pyrite-type MgTe2 (space group Pa-3) | HSE06 | calculated least direct gap: 1.84 eV